hybrid DFT (HSE06) predicts that Si on Ga's site with added H near the interface of Al2O3 on Al0.25Ga0.75N(0001) (in the Al₀.₂₅Ga₀.₇₅N, 3.4 Å away from interface 1 with Al₂O₃, gallium face (0001)) (remark: one site in one model; not checked against measurements) has an energy cost of removing the bound H as a free atom with E_F at the conduction band edge of Al₀.₂₅Ga₀.₇₅N of 1.46 eV.

hybrid DFT (HSE06) gives Ti_{Ge} in hexagonal GeO₂ (charge state +1, total spin 1/2, approximate point group C1) (remark: a lower, rearranged state exists) a spin population summed over all Ge atoms of -0.01 electrons, a spin population summed over all O atoms of 1.05 electrons and a spin population summed over all Ti atoms of -0.04 electrons.

RPBE on r2SCAN geometries predicts that Ca_{Si} in tetragonal MoSi₂ (I4/mmm, no. 139) (chemical-potential range limited by precipitation of the pure elements or by vacancies forming spontaneously, without other compounds as competing phases) (remark: not checked against measurements; may not be converged with the cell's size) has a Ca impurity formation energy in the Mo-rich limit, referenced to bulk Ca of 2.88 eV and a Ca impurity formation energy in the Si-rich limit, referenced to bulk Ca of 3.57 eV.

r2SCAN+rVV10 gives single Pb atom on free-standing monolayer 1H-MoSe₂ with one Se of the top layer substituted by O (adsorption from the upper side, 81 sheet atoms per supercell) a highest occupied level relative to vacuum on the atom side of -4.20 eV and a lowest unoccupied level relative to vacuum on the atom side of -3.92 eV.

DFT (LDA) predicts that rutile TiO₂ with 1 Ti replaced by In and 1 interstitial hydrogen in a supercell of 16 formula units (stress-free P1 cell, most stable atomic arrangement found, axes from the ideal rutile unit cell (a ≤ b)) (remark: not checked against measurements; the rutile cell can't hold a distortion that may lower it; undoped rutile TiO2 comes out much too soft; includes local shifts around the defects) has an average polar displacement of Ti along a of 0.016 Å, a mean Ti polar displacement along the b axis of 0.009 Å and a mean Ti polar displacement along the c axis of 0.012 Å.

DFT (r2SCAN) predicts that the P-4m2 phase of GaAlAs₂ with cadmium substituted for 3.12% of its aluminum atoms (3.4×10²⁰ dopants per cm³) (ordered alloy, neutral dopants in a periodic supercell, undoped r2SCAN lattice parameters, without SOC) (remark: not checked against measurements) has a v_doped/v_undoped (band velocity at the Fermi surface, supercell folding corrected) of 0.89, an unfolded-band spectral weight at k_F of 75 %, a Cd band character at E_F of 4.3 % and a percentage contribution of the replaced atom to the undoped band at the Fermi level of 0.2 %.

r2SCAN+rVV10 gives a surface Au atom (bonded to 9 Au, and to Mo of the adsorbate; level with the adsorbate-free surface's top heavy atom; one of 2 alike) beside the adsorbed product of the step MoO2Cl2 → MoO2Cl* + Cl* on pristine gold (111) substrate (at a coverage of 0.86/nm²) (remark: the real surface's full reconstruction is left out; the product may have lower forms) a smallest bonded Au–Au distance of 2.80 Å, an Au-Au bond length (max) of 2.97 Å and a gold–molybdenum bond distance to the adsorbate of 2.95 Å.

r2SCAN with semicore states predicts that an O atom (bonded to 4 In at 2.13 to 2.32 Å) in amorphous In₂O₃ (a-In₂O₃) (pristine, quenched model 5) (remark: such values missed their lab check; a learned potential made the glass) has a ¹⁷O quadrupole coupling C_Q (eQV_zz/h) of -2.49 MHz.

RPBE on r2SCAN geometries gives the W primary knock-on atom (PKA) in WSe₂ (2H polytype, bonded to 6 Se, 150-atom cell at 0 K, r2SCAN+rVV10 lattice, recoil about 3° off [-1010] and 38° from a bonded neighbour, impact parameter 1.6 Å to the W atom 2.9 Å ahead, single trajectory at 42.8 eV recoil energy) (remark: not checked against measurements) an excess potential energy ΔE_pot over the pristine lattice at the trajectory's highest-energy snapshot of 30.70 eV.

r2SCAN ΔSCF predicts that a Ti atom (bonded to 4 N at 2.00 to 2.09 Å, 1 F at 2.27 Å and 1 O at 2.29 Å; bonded to the added F; in the electrode's outer plane) at F on N's site (in the electrode's outer plane) in a stack of monoclinic HfO2(010) between TiN(001) electrodes (remark: atoms' shifts narrowly missed their lab check; one small model of the interface; the stack has a lower, rebuilt form) has a Ti 2p3/2 BE (vs. E_F, calibrated to one measured line) of 454.85 eV and a Ti 2p binding energy shift with respect to the average peak position within the electrode without the defect of -0.25 eV.

rev-vdW-DF2 gives NH₂NH on Cl-precovered Ru(0001) (5.9 Cl/nm²) (slab cell with a surface area of 1.02 nm²) a shortest N-Ru distance (adsorbate N, surface Ru) of 2.08 Å, a longest intra-adsorbate N-H bond length of 1.04 Å and a N–N bond distance in the adsorbate of 1.44 Å.

DFT (r2SCAN) gives an O atom (bonded to 2 Ga and 1 Zn; 2.65 Å from the defect) at an O vacancy (charge +2; the missing O was bonded to 1 In and 2 Ga; nearest metals Ga at 1.9 Å, In at 2.0 Å, Ga at 2.2 Å, In at 2.9 Å and Ga at 3.6 Å) in In-Ga-Zn oxide (amorphous, 2:3:1 metal atomic ratio) (remark: such values missed their lab check; a learned potential made the glass; includes a lasting rearrangement of the glass) a ¹⁷O quadrupole coupling C_Q (eQV_zz/h) of 5.60 MHz and a η_Q of 0.81.

r2SCAN with a full core hole gives an O atom (of a hydroxyl; neighbours Zn at 1.92 Å (which has 4 O), Zn at 2.02 Å (4 O), In at 2.34 Å (6 O); H at 1.031 Å; 1.03 Å from the defect) at interstitial H (charge +1; as a hydroxyl; nearest metals Zn at 2.3 Å, Zn at 2.4 Å, Zn at 2.5 Å, In at 2.6 Å and Zn at 2.7 Å) in amorphous In-Zn oxide (In:Zn = 1:2) (1 eV broadening, energy scale calibrated to ZnO's measured peak) (remark: such values missed their lab check; a learned potential made the glass; includes a lasting rearrangement of the glass) a X-ray absorption onset E_onset at the O K edge (0.25 Mb criterion) of 533.43 eV, a centroid energy of the O K-edge absorption spectrum between 528 and 548 eV of 539.48 eV, an energy of the 1st of 2 peaks in the oxygen K-edge X-ray absorption spectrum of 536.2 eV and an O K-edge XAS peak position (peak 2 of 2) of 540.1 eV.

ωB97M-V/C-PCM//B3LYP-D4 gives Ti–O bond cleavage by H₃PO₄ in the titanium silicate cluster model TiF₃-OSi(OH)₃ in aqueous solution (3 additional explicit H₂O, etchant at 1 mol L⁻¹, path starting with binding of the new group at the metal center) (remark: this method missed its lab check; includes the metal's uptake of water; the metal may hold too few waters; forms with a further bridge, which can be much lower, were left out) a ΔG of the product complex vs. separated reactants (25 °C) of -55.9 kJ mol⁻¹.

rev-vdW-DF2 gives the reaction PH3* → PH2* + H* on Al/Cu-terminated η2-CuAl(001) (axes b < c < a) a P-H bond length in the transition state (breaking bond) of 1.70 Å, a ν_imag of the transition state (magnitude, slab frozen) of 766 cm^-1, a Bader charge on the adsorbate in the transition state (net) of -0.71 e and a zero-point energy correction to the forward activation energy of -0.13 eV.

r2SCAN-D4/SMD//B3LYP-D4 predicts that the aqueous cleavage of the Si-O bond of Si(C6H5)(OH)2-OSiH3 (a cluster model of a low-k film or a silane's monolayer) by H3PO4 (3 further explicit waters, etchant at 1 mol/L, an alternative to the lowest path found, associative path) (remark: this method missed its lab check) has an activation free energy at 25 °C (largest rise from the reactants or any earlier minimum) of 74.9 kJ mol⁻¹.